Simulation summary

Task: estimate the DFT (r2SCAN) result for interstitial H in rock-salt MgS [Fm-3m].
Answer: interstitial hydrogen binding energy -2.79 eV, lattice volume expansion due to a single hydrogen interstitial 4.0 Å3 and change in total cell magnetisation on addition of one hydrogen atom 1 μ_B

Q: What does DFT (r2SCAN) give for interstitial H in HfZr2CN2 [Immm] (remark: in a cell of 12 atoms)?
A: The interstitial hydrogen binding energy is -1.43 eV and the lattice volume expansion due to a single hydrogen interstitial is 2.9 Å3.

Task: estimate the DFT (r2SCAN) result for the point defect Hᵢ in cubic C₁₅Sc₆Ti₁₀ [Im3̄m, #229].
Answer: interstitial hydrogen binding energy 1.52 eV, lattice volume expansion due to a single hydrogen interstitial -0.6 Å3 and change in total cell magnetisation on addition of one hydrogen atom -0.93 μ_B

Q: What does DFT (r2SCAN) give for the point defect Hᵢ in orthorhombic Al₅BTc₃ [Cmcm, #63]?
A: The interstitial hydrogen binding energy is 0.06 eV, the lattice volume expansion due to a single hydrogen interstitial is 2.4 Å3 and the change in total cell magnetisation on addition of one hydrogen atom is 1.22 μ_B.

Q: What does DFT (r2SCAN) give for the point defect Hᵢ in trigonal Ni₉Pt₂Sb [P3̄m1, #164] (remark: in a cell of 12 atoms)?
A: The interstitial hydrogen binding energy is -0.04 eV and the lattice volume expansion due to a single hydrogen interstitial is 1.4 Å3.

Task: estimate the DFT (r2SCAN) result for the point defect Hᵢ in full-Heusler Mn₂SiTi.
Answer: interstitial hydrogen binding energy -0.74 eV, lattice volume expansion due to a single hydrogen interstitial 2.7 Å3, change in total cell magnetisation on addition of one hydrogen atom -1 μ_B and decrease in total magnetic moment on adding one H atom 1.00 μ_B

Q: What does DFT (LDA) give for the point defect Hᵢ in tetragonal As₄Si₄Ta₃W [P4mm, #99]?
A: The interstitial hydrogen binding energy is -1.00 eV, the lattice volume expansion due to a single hydrogen interstitial is 6.3 Å3 and the change in total cell magnetisation on addition of one hydrogen atom is 0.00 μ_B.

Task: estimate the r²SCAN+rVV10 result for the point defect Hᵢ in tetragonal As₄BeGa₂Ge [I4̄, #82].
Answer: interstitial hydrogen binding energy -1.74 eV, lattice volume expansion due to a single hydrogen interstitial 11.4 Å3 and change in total cell magnetisation on addition of one hydrogen atom 0.00 μ_B